DFT results

Q: What does LAK give for NiZr₂As₂ (space group P6₃/mmc) (at the r2SCAN equilibrium geometry)?
A: The Fermi velocity averaged over the Fermi surface is 5.05 ×10⁵ m/s.